Relaxed structures from a DFT study of Bi on As's site at the As core of the 90° Shockley partial in GaAs (F-43m)

They can include metastable forms and reference structures, such as a clean host or a free molecule. Learned potentials proposed many of the starting structures, and made any amorphous part.

The defect in the dipole's cell (As287BiGa288, charge -2), relaxed in r2SCAN:
576
Lattice="19.6274 -19.6999 0.0151 21.968 19.6999 -0.0305 0 0 16.0337" pbc="T T T"
As 20.439 -16.823 0.037
Ga 22.726 -15.992 0.028
As 15.681 -13.532 0.026
As 22.628 -13.534 0.017
Ga 18 -12.711 0.024
Ga 24.909 -12.672 0.004
As 10.977 -10.256 0.026
As 17.969 -10.25 0.016
Ga 13.309 -9.419 0.005
Ga 20.289 -9.433 0.01
As 20.322 -6.976 0.007
Ga 29.512 -6.185 -0.002
Ga 8.595 -6.114 0.023
Ga 15.699 -6.142 0.004
Ga 22.639 -6.149 -0.002
As 36.245 -3.795 0.006
As 8.504 -3.657 0.027
As 15.825 -3.686 -0.003
As 22.756 -3.694 -0.005
Ga 3.818 -2.866 0.033
Ga 18.185 -2.871 -0.001
As 18.523 -0.428 -0.002
As 38.294 -0.438 0.033
Ga 36 0.382 0.004
As 35.455 2.819 0.029
As 21.139 2.87 -0.008
Ga 30.559 3.608 0.037
Ga 16.642 3.748 -0.005
Ga 37.76 3.708 0.017
As 30.591 6.102 0.011
As 16.713 6.182 -0.004
As 23.582 6.161 -0.007
Ga 32.931 6.949 0.001
Ga 19.006 6.991 -0.006
Ga 25.913 6.976 -0.004
As 19.025 9.437 0
As 25.946 9.439 -0.002
Ga 14.438 10.197 0.011
Ga 21.323 10.262 -0.004
Ga 28.273 10.262 0.003
As 14.419 12.628 0.044
As 21.287 12.715 0.001
As 28.246 12.728 -0.003
Ga 16.698 13.467 -0.003
Ga 23.588 13.541 -0.001
As 23.485 15.995 0.002
Ga 18.867 16.795 0.01
Ga 31.873 -3.033 0.133
As 3.487 -0.413 0.109
Ga 1.161 0.422 0.074
Ga 7.91 0.4 0.068
Ga 13.884 0.619 0.27
As 32.441 -0.649 0.655
Ga 11.643 0.612 1.308
As 34.701 -0.611 1.822
Ga 12.177 -6.05 1.949
As 12.239 -3.568 1.858
As 28.698 -0.454 1.876
Ga 24.277 0.427 1.946
As 10.97 2.933 1.898
Ga 8.705 7.015 1.945
As 16.99 -16.818 2.044
Ga 19.29 -15.985 2.041
As 19.172 -13.532 2.026
As 26.047 -13.503 1.993
Ga 14.464 -12.752 2.028
Ga 21.476 -12.713 2.019
As 14.462 -10.266 2.017
As 21.44 -10.258 2.011
As 28.307 -10.255 1.983
Ga 30.618 -9.504 1.99
Ga 9.815 -9.388 2.032
Ga 16.796 -9.437 2.021
Ga 23.742 -9.428 2.007
As 30.607 -7.081 1.988
As 16.836 -6.968 2.023
As 23.769 -6.978 2
As 9.828 -6.895 2.022
Ga 19.173 -6.155 2.012
Ga 26.075 -6.163 1.989
As 5.03 -3.667 2.043
As 19.296 -3.695 2.016
As 26.16 -3.71 1.978
Ga 35.113 -3.027 2.016
Ga 21.633 -2.86 1.995
Ga 28.469 -2.913 1.98
Ga 14.681 -2.81 1.982
As 21.932 -0.41 1.995
Ga 17.493 0.407 2.029
Ga 39.323 0.431 2.041
As 4.241 2.873 2.018
As 17.716 2.863 1.999
As 24.624 2.873 1.986
Ga 34.143 3.558 2.011
Ga 20.018 3.698 2
Ga 27.005 3.664 1.979
Ga 6.494 3.756 1.971
Ga 13.213 3.821 1.967
As 27.082 6.139 1.995
As 34.094 6.066 2.001
As 13.272 6.238 1.995
As 20.128 6.154 2
Ga 29.43 6.949 2.018
Ga 15.58 6.978 2.002
Ga 22.437 6.986 1.999
As 15.588 9.409 2.011
As 22.473 9.444 2.003
As 29.459 9.438 2.007
Ga 17.874 10.242 2.007
Ga 24.788 10.273 2.003
As 17.837 12.687 2.014
As 24.764 12.733 2.006
Ga 20.123 13.52 2.008
Ga 27.08 13.573 2.006
As 20.018 15.971 2.013
Ga 22.295 16.813 2.007
As 22.001 19.272 2.028
Ga 32.898 -6.313 2.08
Ga 7.349 -2.79 2.076
As 15.204 -0.401 2.061
Ga 4.664 0.426 2.098
As 31.686 2.761 2.078
As 32.864 -3.889 2.16
As 7.045 -0.336 2.22
Ga 30.964 0.378 2.295
As 11.755 -0.36 3.638
Ga 11.193 -2.748 3.92
Ga 27.643 0.382 3.893
Ga 9.859 3.803 3.929
As 9.848 6.233 3.941
As 20.44 -16.826 4.047
Ga 22.73 -15.996 4.039
As 15.672 -13.547 4.029
As 22.617 -13.545 4.024
Ga 17.994 -12.722 4.027
Ga 24.908 -12.721 4.012
As 10.979 -10.262 4.029
As 17.968 -10.262 4.02
As 24.863 -10.276 4.008
Ga 27.159 -9.476 3.993
Ga 13.301 -9.391 4.013
Ga 20.286 -9.443 4.015
As 20.323 -6.986 4.011
As 27.153 -7.045 3.994
As 13.321 -6.9 3.989
Ga 29.463 -6.333 3.99
Ga 22.637 -6.154 4.002
Ga 15.677 -6.111 4.026
Ga 8.675 -6 4.034
As 29.448 -3.923 3.965
As 22.75 -3.7 3.995
As 15.773 -3.645 4.034
As 8.704 -3.492 4.041
Ga 3.788 -2.876 4.038
Ga 18.155 -2.853 4.019
Ga 25.064 -2.873 3.979
As 3.449 -0.421 4.048
As 25.328 -0.421 3.97
As 38.107 -0.434 3.963
Ga 1.127 0.418 4.05
Ga 14.053 0.396 4.049
Ga 20.842 0.42 4.027
Ga 35.731 0.404 3.969
As 28.138 2.821 4.005
As 35.413 2.849 4.006
As 14.285 2.869 3.957
As 21.147 2.871 4.002
As 7.576 2.999 3.999
Ga 16.583 3.675 3.998
Ga 23.481 3.704 3.991
Ga 37.746 3.692 4.003
As 16.687 6.127 4.002
As 30.586 6.104 4.043
As 23.593 6.167 3.998
Ga 32.934 6.941 4.01
Ga 12.139 7.017 3.997
Ga 18.983 6.963 4.005
Ga 25.925 6.989 3.995
As 12.131 9.44 3.998
As 19.013 9.417 4.009
As 25.969 9.461 4.001
Ga 14.443 10.188 4.019
Ga 21.311 10.251 4.009
Ga 28.298 10.312 4.001
As 14.426 12.611 4.046
As 21.275 12.706 4.014
As 28.307 12.794 4.002
Ga 16.686 13.493 4.021
Ga 23.575 13.533 4.009
As 23.462 15.987 4.013
Ga 18.848 16.811 4.005
As 36.227 -3.759 4.051
Ga 31.671 -3.061 4.146
As 18.5 -0.409 4.08
Ga 30.559 3.613 4.075
Ga 8.081 0.611 4.302
As 31.125 -0.652 4.55
Ga 10.316 0.603 5.337
As 28.873 -0.63 5.74
As 10.943 2.926 5.911
As 16.947 -16.831 6.049
Ga 19.26 -16.005 6.045
As 19.153 -13.547 6.036
As 26.044 -13.504 6.03
Ga 14.501 -12.709 6.033
Ga 21.462 -12.727 6.03
As 21.426 -10.271 6.022
As 28.306 -10.262 5.997
As 14.482 -10.238 6.015
Ga 30.61 -9.485 6.017
Ga 9.818 -9.392 6.033
Ga 16.812 -9.427 6.023
Ga 23.728 -9.444 6.01
As 30.596 -7.062 6.018
As 16.852 -6.967 6.015
As 23.749 -6.995 6.009
As 9.829 -6.9 6.035
Ga 32.895 -6.296 6.047
Ga 19.186 -6.155 6.015
Ga 26.056 -6.201 6
Ga 12.175 -6.051 6.014
As 26.113 -3.754 5.99
As 5.006 -3.699 6.03
As 19.313 -3.7 6.01
As 12.228 -3.564 6.012
Ga 28.416 -3.03 5.952
Ga 21.65 -2.866 6.007
Ga 35.046 -2.913 6.031
Ga 7.311 -2.811 6.025
As 34.761 -0.455 5.995
As 21.966 -0.418 6.013
Ga 24.283 0.434 5.988
Ga 39.199 0.406 6.021
As 4.236 2.877 6.03
As 17.694 2.861 6.012
As 24.613 2.881 6
Ga 13.233 3.717 5.971
Ga 20.013 3.686 6.005
Ga 26.975 3.693 5.985
Ga 34.217 3.676 6.039
Ga 6.499 3.757 6.028
As 20.124 6.146 6.009
As 34.149 6.147 6.015
As 13.258 6.164 5.988
As 27.074 6.16 6.003
Ga 15.561 6.946 6.004
Ga 8.708 7.003 5.962
Ga 22.437 6.975 6.005
Ga 29.412 6.996 6.013
As 15.585 9.381 6.012
As 22.471 9.433 6.01
As 29.452 9.468 6.009
Ga 17.867 10.235 6.012
Ga 24.786 10.256 6.007
As 17.833 12.684 6.021
As 24.755 12.715 6.009
Ga 20.112 13.535 6.013
Ga 27.069 13.547 6.005
As 20.002 15.992 6.018
Ga 22.283 16.828 6.015
As 21.951 19.285 6.015
As 32.846 -3.874 6.09
Ga 14.639 -2.781 6.062
As 6.761 -0.401 6.105
Ga 4.484 0.415 6.075
Ga 17.317 0.417 6.079
As 31.884 2.835 6.066
As 14.924 -0.331 6.203
Ga 32.449 0.423 6.232
As 10.203 -0.387 7.644
Ga 10.816 -2.774 7.92
As 25.47 -0.422 7.927
Ga 27.862 0.403 7.885
Ga 9.873 3.774 7.93
As 20.429 -16.828 8.049
Ga 22.717 -15.999 8.042
As 15.668 -13.546 8.044
As 22.618 -13.543 8.033
Ga 17.989 -12.72 8.042
Ga 24.899 -12.685 8.021
As 17.964 -10.256 8.033
As 10.982 -10.25 8.043
As 24.866 -10.246 8.017
Ga 27.168 -9.45 8
Ga 13.314 -9.415 8.023
Ga 20.285 -9.438 8.028
As 20.322 -6.979 8.025
As 27.175 -7.014 8.008
As 13.355 -6.941 7.997
Ga 22.64 -6.153 8.019
Ga 29.476 -6.241 8.02
Ga 8.597 -6.116 8.041
Ga 15.704 -6.139 8.023
As 29.492 -3.811 7.991
As 8.506 -3.659 8.044
As 15.831 -3.684 8.016
As 22.762 -3.694 8.015
As 36.2 -3.747 8.031
Ga 3.813 -2.865 8.045
Ga 18.192 -2.87 8.021
Ga 25.086 -2.867 8.005
As 18.534 -0.426 8.021
Ga 20.859 0.418 8.01
As 35.412 2.812 8.04
As 7.631 2.88 8.008
As 21.143 2.868 8.012
As 28.181 2.855 7.959
As 14.359 3.002 8.008
Ga 16.642 3.75 8.016
Ga 23.478 3.7 8.009
Ga 30.573 3.683 8.005
Ga 37.728 3.686 8.033
As 9.84 6.207 7.962
As 16.712 6.183 8.017
As 23.586 6.158 8.013
As 30.59 6.153 8.004
Ga 12.137 6.986 7.99
Ga 19.004 6.995 8.012
Ga 25.918 6.971 8.015
Ga 32.943 6.957 8.021
As 12.131 9.414 7.997
As 19.023 9.441 8.017
As 25.949 9.435 8.016
Ga 14.44 10.179 8.009
Ga 21.321 10.267 8.012
Ga 28.274 10.261 8.026
As 14.419 12.601 8.018
As 21.282 12.72 8.015
As 28.248 12.726 8.017
Ga 16.672 13.506 8.015
Ga 23.584 13.544 8.013
As 23.478 15.998 8.012
Ga 18.83 16.816 8.022
Ga 31.762 -3.015 8.088
As 3.461 -0.414 8.11
As 38.125 -0.432 8.057
Ga 35.739 0.336 8.12
Ga 1.12 0.413 8.062
Ga 7.915 0.399 8.085
As 32.219 -0.667 8.316
Ga 13.883 0.621 8.29
Ga 11.643 0.613 9.327
As 12.24 -3.568 9.875
Ga 30.924 0.501 9.881
As 10.969 2.934 9.917
As 19.168 -13.536 10.042
As 26.045 -13.505 10.01
Ga 14.464 -12.75 10.049
Ga 21.472 -12.716 10.035
As 14.466 -10.264 10.035
As 21.439 -10.26 10.03
As 28.303 -10.257 10.002
Ga 30.61 -9.495 10.014
Ga 16.799 -9.434 10.04
Ga 23.741 -9.429 10.026
As 30.601 -7.073 10.017
As 16.841 -6.965 10.041
As 23.769 -6.978 10.022
As 9.829 -6.897 10.04
Ga 32.91 -6.342 10.042
Ga 19.179 -6.152 10.032
Ga 26.075 -6.162 10.013
Ga 12.178 -6.05 9.967
As 32.889 -3.948 10.043
As 19.309 -3.693 10.036
As 26.172 -3.708 10.015
Ga 21.65 -2.858 10.022
Ga 28.49 -2.921 10.004
Ga 14.683 -2.81 9.999
As 28.692 -0.452 9.99
As 21.981 -0.411 10.01
Ga 17.495 0.409 10.046
Ga 24.352 0.416 9.974
Ga 39.293 0.419 10.023
As 31.678 2.842 10.023
As 4.238 2.872 10.03
As 17.717 2.866 10.018
As 24.643 2.868 10.002
Ga 34.157 3.555 10.038
Ga 20.02 3.699 10.018
Ga 27.022 3.653 10.009
Ga 6.491 3.755 9.986
Ga 13.212 3.823 9.986
As 27.093 6.13 10.011
As 34.099 6.067 10.026
As 13.271 6.241 10.014
As 20.129 6.155 10.015
Ga 29.441 6.939 10.046
Ga 8.702 7.015 9.963
Ga 15.577 6.986 10.021
Ga 22.439 6.986 10.016
As 15.583 9.418 10.027
As 22.473 9.445 10.017
As 29.464 9.431 10.029
Ga 17.868 10.252 10.018
Ga 24.788 10.272 10.019
As 17.827 12.699 10.02
As 24.762 12.733 10.02
Ga 20.113 13.53 10.018
Ga 27.079 13.571 10.024
As 20.005 15.979 10.015
Ga 22.283 16.816 10.013
As 21.98 19.273 10.02
As 16.973 -16.825 10.057
Ga 19.274 -15.991 10.053
Ga 9.818 -9.391 10.052
As 5.027 -3.668 10.056
Ga 35.089 -2.938 10.064
Ga 7.347 -2.79 10.091
As 15.205 -0.4 10.077
Ga 4.655 0.424 10.098
As 34.637 -0.54 10.171
As 7.039 -0.336 10.229
As 11.753 -0.36 11.654
Ga 11.19 -2.749 11.935
Ga 9.858 3.806 11.946
As 15.681 -13.541 12.048
As 22.621 -13.541 12.04
Ga 17.999 -12.717 12.045
Ga 24.912 -12.713 12.029
As 17.974 -10.257 12.039
As 24.872 -10.265 12.026
Ga 27.168 -9.456 12.011
Ga 13.302 -9.39 12.03
Ga 20.292 -9.438 12.034
As 20.331 -6.981 12.031
As 27.173 -7.021 12.017
As 13.322 -6.9 12.006
Ga 29.474 -6.26 12.016
Ga 15.678 -6.11 12.042
Ga 22.645 -6.147 12.026
As 29.488 -3.837 12.023
As 22.769 -3.695 12.022
As 15.774 -3.644 12.049
Ga 3.785 -2.875 12.049
Ga 18.157 -2.851 12.034
Ga 25.09 -2.865 12.026
As 25.389 -0.42 12.012
Ga 1.135 0.42 12.039
Ga 20.858 0.419 12.034
Ga 35.933 0.369 12.002
As 28.148 2.816 12.038
As 35.43 2.821 12.043
As 14.284 2.87 11.973
As 21.154 2.87 12.016
As 7.575 3 12.015
Ga 16.581 3.682 12.015
Ga 23.492 3.699 12.01
Ga 37.738 3.696 12.024
As 16.684 6.135 12.021
As 9.848 6.237 11.959
As 23.597 6.163 12.012
Ga 32.939 6.937 12.033
Ga 12.139 7.025 12.016
Ga 18.982 6.965 12.018
Ga 25.93 6.985 12.011
As 12.132 9.45 12.017
As 19.01 9.418 12.018
As 25.971 9.457 12.016
Ga 14.442 10.209 12.037
Ga 21.309 10.253 12.021
Ga 28.302 10.302 12.024
As 21.272 12.707 12.022
As 28.307 12.787 12.02
Ga 16.691 13.499 12.036
Ga 23.572 13.534 12.021
As 23.458 15.988 12.02
Ga 18.866 16.815 12.028
As 20.437 -16.823 12.056
Ga 22.728 -15.993 12.052
As 10.98 -10.265 12.05
Ga 8.673 -6.001 12.05
As 36.241 -3.76 12.056
As 8.701 -3.493 12.057
Ga 31.799 -3.197 12.062
Bi 32.05 -0.551 12.054
As 3.454 -0.42 12.051
As 18.511 -0.408 12.089
As 38.264 -0.426 12.052
Ga 14.051 0.396 12.064
Ga 27.736 0.361 12.092
Ga 30.567 3.566 12.095
As 30.602 6.074 12.07
As 14.423 12.633 12.053
Ga 8.075 0.612 12.315
Ga 10.312 0.603 13.351
As 29.078 -0.491 13.925
As 10.942 2.926 13.927
As 26.047 -13.498 14.046
Ga 14.505 -12.705 14.048
Ga 21.473 -12.716 14.046
As 21.439 -10.259 14.04
As 14.484 -10.235 14.032
As 28.314 -10.249 14.014
Ga 30.615 -9.461 14.033
Ga 16.814 -9.425 14.039
Ga 23.741 -9.426 14.028
As 16.852 -6.965 14.031
As 23.773 -6.976 14.029
As 30.614 -7.032 14.033
Ga 19.185 -6.153 14.031
Ga 26.081 -6.16 14.022
Ga 12.173 -6.053 14.03
As 5.002 -3.698 14.044
As 19.31 -3.699 14.024
As 26.188 -3.716 14.023
As 12.226 -3.565 14.028
Ga 21.647 -2.865 14.021
Ga 7.307 -2.81 14.04
Ga 28.476 -2.836 14.004
As 21.962 -0.418 14.026
Ga 24.28 0.428 14.004
Ga 39.352 0.428 14.047
As 4.235 2.88 14.045
As 17.695 2.862 14.024
As 24.621 2.878 14.018
Ga 13.233 3.716 13.986
Ga 20.013 3.686 14.016
Ga 26.987 3.699 14.016
Ga 6.499 3.761 14.044
As 20.124 6.147 14.021
As 34.156 6.145 14.039
As 13.259 6.164 14.003
As 27.075 6.163 14.023
Ga 8.712 7.012 13.979
Ga 15.558 6.96 14.024
Ga 22.437 6.975 14.017
Ga 29.424 6.965 14.043
As 15.578 9.399 14.036
As 22.47 9.434 14.022
As 29.457 9.447 14.032
Ga 17.871 10.226 14.026
Ga 24.785 10.257 14.021
As 17.842 12.669 14.027
As 24.752 12.716 14.022
Ga 20.122 13.526 14.031
Ga 27.067 13.549 14.019
As 20.021 15.979 14.033
Ga 22.3 16.823 14.034
As 22.052 19.287 14.048
As 16.968 -16.823 14.068
Ga 19.273 -15.993 14.063
As 19.167 -13.535 14.053
Ga 9.816 -9.394 14.051
As 9.826 -6.901 14.052
Ga 32.922 -6.285 14.087
As 32.901 -3.864 14.118
Ga 35.114 -2.915 14.055
Ga 14.637 -2.781 14.076
As 6.757 -0.399 14.12
As 34.948 -0.445 14.058
Ga 4.479 0.417 14.088
Ga 17.317 0.417 14.087
As 31.909 2.818 14.136
Ga 34.245 3.673 14.057
As 14.924 -0.331 14.215
Ga 32.645 0.45 14.457
As 10.199 -0.386 15.66
Ga 27.787 0.366 15.813
Ga 10.814 -2.774 15.936
Ga 9.873 3.775 15.946
As 24.882 -10.23 16.033
Ga 27.186 -9.426 16.017
As 27.207 -6.981 16.024
As 13.351 -6.945 16.013
As 29.558 -3.737 16.016
Ga 25.075 -2.856 16.004
As 25.409 -0.413 15.979
Ga 20.842 0.421 16.015
As 28.154 2.826 15.994
As 7.63 2.882 16.024
As 14.359 3 16.023
Ga 23.474 3.703 16.019
As 9.842 6.209 15.977
Ga 12.14 6.986 16.003
As 12.136 9.416 16.007
